1. iron tin germanide Fe2SnGe (P-6m2), Ga_Sn (site 3 of 3), with 16.7% gallium: PBEsol electronic density of states near the Fermi level (within about 0.4 eV) 0.764 states/eV per atom, near-E_F spin polarization -44.96 %, M_tot per cell 18 μ_B, highest spin moment of any atom 1.578 μ_B
2. ZrV2 (I41/amd), under +2.4% of biaxial strain in the (001) plane: PBEsol electronic density of states near the Fermi level (within about 0.4 eV) 1.790 states/eV per atom